DFT results

compound & system & theory & remark & d_Sn-O [angstrom] & minimum bond distance r$_{min}$(Sn–C) [angstrom] & maximum bond distance r$_{max}$(Sn–C) [angstrom] & distance from adsorbate Sn to the bonded surface O atom [angstrom] & height along the surface normal, measured from the adsorbate-free slab's topmost heavy atom [angstrom] \\
\hline
OH-terminated amorphous InGaZnO$_{4}$ (6.9 OH nm⁻²) & Sn atom (in C2H7OSn; bonded to O and 2 C, and to O of the surface) of the adsorbed product of the step O-SnMe3* + H2O → O-SnMe2(OH)* + CH4 (earlier: SnMe4 binds at O-H and loses Me as CH4), coverage 0.86 per nm² & r2SCAN+rVV10 & one small patch, and a learned potential made the glass; the surface is metastable, as it has a lower form; the product may have lower forms & 1.98 & 2.12 & 2.13 & 2.03 & 0.5 \\